DFT results

Compound & Symmetry & Case & Functional & Interatomic distance of the most elongated Y-O neighbor pair at 0% strain in tension [angstrom] & Interatomic distance of the most elongated Y-O neighbor pair at 1% strain in tension [angstrom] & Interatomic distance of the most elongated Y-O neighbor pair at 2.5% strain in tension [angstrom] & Interatomic distance of the most elongated Y-O neighbor pair at 5% strain in tension [angstrom] & Interatomic distance of the most elongated Y-O neighbor pair at 7.5% strain in tension [angstrom] & Interatomic distance of the most elongated Y-O neighbor pair at 10% strain in tension [angstrom] \\
\hline
cubic O3 Y2 & #206 & bixbyite structure, uniaxial tension along [100], other stresses relaxed & r²SCAN & 2.285 & 2.290 & 2.297 & 2.310 & 2.325 & 2.341 \\